Crystal & Symmetry & Functional & Result \\
\hline
Gd(OH)Se & P2₁/m, #11 & r2SCAN & energy separation to the next valence band of the same spin 0.19 eV \\
KRhHF₆ & P1, #1 & r2SCAN & energy separation to the next valence band of the same spin 0.18 eV; absolute energy difference between the majority- and minority-spin VBMs 0.29 eV \\
Rb2Bi2PaS6 & C2/m & r2SCAN+rVV10 & energy separation to the next valence band of the same spin 1.75 eV; absolute energy difference between the majority- and minority-spin VBMs 1.81 eV \\
YIn₂CrS₆ & R3, #146 & r2SCAN & energy separation to the next valence band of the same spin 0.01 eV \\
Co₂CrTi₃(PO₄)₆ & R3, #146 & r2SCAN+U & energy separation to the next valence band of the same spin 1.97 eV; absolute energy difference between the majority- and minority-spin VBMs 2.58 eV \\
C₆H₇ClCoN₂O₃ & P2₁/c, #14 & r2SCAN+rVV10 & energy separation to the next valence band of the same spin 0.00 eV \\
K₂MgMnCl₆ & R3̄m, #166 & r2SCAN+U+rVV10 & energy separation to the next valence band of the same spin 0.08 eV \\
AcFeN₂ & P3₁21, #152 & r2SCAN & energy separation to the next valence band of the same spin 0.00 eV \\
KPtO₂ & Cmcm, #63 & r2SCAN & energy separation to the next valence band of the same spin 0.00 eV \\
YMoF₆ & R3̄, #148 & r2SCAN+U & energy separation to the next valence band of the same spin 0.01 eV \\
K2MnBr2Cl2 & Immm & r2SCAN+U+rVV10 & energy separation to the next valence band of the same spin 0.07 eV \\
Co₃VSe₄ & R3m, #160 & r2SCAN & energy separation to the next valence band of the same spin 0.00 eV \\
Cs₂Bi₂PaS₆ & C2/m, #12 & r2SCAN+rVV10 & energy separation to the next valence band of the same spin 1.74 eV; absolute energy difference between the majority- and minority-spin VBMs 1.80 eV \\
BaRhPuO6 & P-31c & r2SCAN & energy separation to the next valence band of the same spin 0.00 eV \\
Sr₂FeTaO₆ & P2₁/c, #14 & r2SCAN+U & energy separation to the next valence band of the same spin 0.00 eV \\
AlMoO(PO₄)₂ & P4/ncc, #130 & r2SCAN+U & energy separation to the next valence band of the same spin 0.00 eV \\